Computed values

r2SCAN run on alpha-Al2O3 (R-3c), Ga on Al's site next to interstitial H, net spin 0 μB at charge -1 and 1 μB at charge -2 (remark: from an extrapolated curve; such values missed their lab check) finished: E(q = -2, R_eq of q = -1) − E(q = -2, R_eq of q = -2) = 1.60 eV, Huang–Rhys factor for lattice relaxation after the charge-state change -1 → -2, evaluated in charge state -2 = 30
ωB97X-D3(BJ) run on reactant complex of the gas-phase ligand exchange TaH3Cp2 + Al(CH3)3 → TaH2(CH3)Cp2 + AlH(CH3)2, singlet finished: ΔS with respect to the free reactants at 298 K and 1 bar = -172.5 J/(mol K), d(Ta–Al) of the additional bond between the reactants = 3.45 angstrom, MBO of the extra Ta–Al bond between the two reactants = 0.20, Hirshfeld fragment charge (first reactant) = 0.30 e
binary-encounter-Bethe (BEB) theory on G0W0 levels//ωB97X-D3(BJ) run on gaseous Cr(OH)2, name: dihydroxochromium (remark: not checked against measurements) finished: total electron-impact ionization cross section at 70 eV = 8.24 Å², total electron-impact ionization cross section at 100 eV = 8.41 Å², total electron-impact ionization cross section at 200 eV = 7.30 Å², total electron-impact ionization cross section at 500 eV = 4.65 Å², total electron-impact ionization cross section at 1000 eV = 2.92 Å²
HSE06 run on monoclinic HfO2 (P21/c), Zr on Hf's site next to Zr on Hf's site, net spin 0 μB at charge 0 and 1 μB at charge -1 (remark: from an extrapolated curve; such barriers missed their lab check, and real ones can be far lower) finished: classical activation energy for electron capture at charge 0, from the CC diagram = 0.10 eV, Marcus barrier height for electron trapping at the defect with charge 0 = 0.11 eV
PBE0-D3(BJ) on r²SCAN+rVV10 geometries run on Y₂Si₂O₇ in non-crystalline form, reaction Y-O + NH3 → Y-NH2 + H-O of one molecule with one Y-O bond, at one 2.37 Å bond picked as typical, with the attacked Y bonded to 7 O, and the leaving O to 1 Si and 2 Y at angles of 87° and 129° to the bond (remark: the same calculation in r2SCAN+rVV10 missed its lab check on reaction energies; a learned potential made the glass; other bonds change too; the search is unsure in glasses with a metal; the attacked bond doesn't fully break) finished: energy of reaction from the separated gas molecule and glass, negative when energetically favored = 1.88 eV
LDA on r²SCAN+rVV10 geometries run on isolated slab with 8 metal-atom layers built from bulk ferroelectric Pca21 ZrO₂ in the (011) orientation, polar axis c, with 3 × (O added as a peroxide) on each face per 38 Å² cell (remark: not checked against measurements) finished: vacuum level of the positively polarized surface relative to the negatively polarized surface = -0.96 eV
r²SCAN with HSE06 band edges run on InAl7N8 (Cm), Pd on Al's site, an ordered alloy, on the 2a site with 4 N neighbours at a mean 1.91 Å (remark: less sure for a partly filled d or f shell; the host's gap may be too narrow) finished: (+/0) CTL above the VBM = 1.19 eV, donor ionization energy (+/0) = 3.34 eV, acceptor ionization energy (0/-) = 2.40 eV, (0/-) CTL below the CBM = 2.13 eV, (-/2-) CTL above the VBM = 3.38 eV, (-/2-) CTL below the CBM = 1.15 eV
HSE06 on r²SCAN geometries run on amorphous InGaZnO4 of low density (4.75 g/cm³), O atom (bonded to 1 In and 2 Ga; 3.71 Å from the defect) at an O vacancy holding two H (charge 0; as two H on metals; the missing O was bonded to 2 In, 1 Ga and 1 Zn; nearest metals In at 2.0 Å, Ga at 2.3 Å, Zn at 2.6 Å, In at 2.6 Å and Zn at 3.5 Å) (remark: such values missed their lab check; a learned potential made the glass; includes a lasting rearrangement of the glass) finished: ¹⁷O NMR quadrupolar coupling parameter C_Q = 5.08 MHz
r2SCAN run on amorphous indium gallium zinc oxide with an atomic ratio of In:Ga:Zn = 1:4:1, O atom (bonded to 2 In and 1 Ga; to 1 In and 2 Ga without the defect; 1.51 Å from the defect) at an O vacancy (charge +2; the missing O was bonded to 1 In and 2 Ga; nearest metals Ga at 2.1 Å, In at 2.1 Å, Ga at 2.6 Å, Ga at 3.0 Å and In at 3.5 Å) (remark: not checked against measurements; a learned potential made the glass; without the cell's charged background, about 0.2 eV higher per unit of positive charge; with the core hole its sign may differ) finished: initial-state O 1s core-level binding energy shift relative to the O average in the defect-free film = -0.18 eV, initial-state O 1s core-level shift (CLS) from the same atom's binding energy in the pristine structure = 0.04 eV
HISS run on interstitial H near the interface of orthorhombic Hf0.5Zr0.5O2(100) on amorphous Al2O3, 6.5 Å into the orthorhombic Hf0.5Zr0.5O2 from interface 1, bonded to 1 O at charge +1, bonded to 1 Hf + 1 Zr at charge -1, Fermi level at the VBM of orthorhombic Hf0.5Zr0.5O2, against H2 molecules (remark: one site in one model; the H stays a proton, with its electrons on the stack's own atoms; not checked against measurements) finished: E_form(q = 0) = 2.68 eV
r²SCAN+rVV10 run on wurtzite Ga₀.₆₇Sc₀.₃₃N(0001) film sandwiched between N-terminated HfN(111) electrodes under short-circuit conditions, 8 cation planes thick, ordered alloy with zigzag chains of the rarer cation, rock-salt HfN strained to fit the film, abrupt single-domain model, at the interface that the polarization points away from (remark: not checked against measurements; an electrode reconstructed) finished: N_contacts/A for Sc(film)–Hf(electrode) = 7.0 per nm², smallest interatomic separation between film-side Sc and electrode-side Hf = 3.38 angstrom, mean interfacial bond length between film Sc and electrode Hf = 3.38 angstrom
HSE06 run on HfSiO4 (I41/amd), P on Si's site next to Ti on Hf's site, charge -3, spin 1, about C1 symmetry, nucleus: Ti with 7 O at 2.10 to 2.44 Å, part of the defect and with the most spin (remark: transition-metal guests' couplings missed their lab check; much of the isotropic part may be the PAW potential's error; the orbital term is left out, and may be large) finished: isotropic HFCC of titanium-47 = 41.3 MHz
HSE06 run on an O vacancy near the interface of SiO2 on the polar faces of 4H-SiC, 2.6 Å into the amorphous SiO2 from interface 2, the C face, (000-1), of 4H-SiC against SiO2, total charge 0, reaction: Si-Si + H2O → Si-OH + H-Si (remark: one path at one site in one model; an end point may not be fully relaxed; not checked against measurements) finished: energy change from the isolated neutral site and gaseous H₂O to the final state = -1.98 eV
PBEsol on r²SCAN+rVV10 geometries run on vacuum-separated Hf₀.₅Zr₀.₅O₂ (100) slab containing 8 cation planes and constructed from the tetragonal structure (space group P42/nmc), indexed on a 3.6 × 3.6 × 5.2 Å cell, Hf and Zr in alternate planes, with 3 × (O replaced by NH) on each face per 37 Å² cell (remark: not checked against measurements; the bare film is only metastable; it may have no barrier to the lower form; only metastable) finished: reaction energy relative to the bare film per O replaced by NH, with NH₃ consumed and H₂O released (negative if favorable) = 0.791 eV
LAK on r²SCAN geometries run on amorphous In-Zn oxide (In:Zn = 5:1), H atom (neighbours Zn at 1.79 Å (which has 4 O), In at 2.03 Å (4 O); nearest O at 2.67 and 2.70 Å) at an O vacancy with one H 2.6 Å away (charge 0; as H on metal; the missing O was bonded to 3 In; the metals nearest to the vacant site are In at 2.0 Å, In at 2.1 Å, In at 2.3 Å, Zn at 3.3 Å and Zn at 3.3 Å) (remark: a learned potential made the glass; it may ionize in a larger cell; this form is never the stable one in HSE06) finished: spin-up minus spin-down s-electron count in the atomic PAW sphere = 0.009 electrons
r2SCAN run on substitutional Ti on the Ni sublattice at the Σ5 (210)/[001] STGB in fluorite NiSi₂, one solute atom per 1.30 nm² (remark: not checked against measurements; the cut leaves faces that lie above the crystal's plain ones) finished: change in ideal work of separation per segregant atom, Rice-Wang thermodynamic model, segregant remaining at its as-fractured site (negative if embrittling) = 0.29 eV, change in work of separation per unit area (solute left in its as-cleaved position) = 0.04 J/m², free-surface segregation energy from its most stable form, off the lattice sites beside an empty Ni site, in bulk NiSi2 (negative if bound) (solute left where the cleavage finds it) = -1.75 eV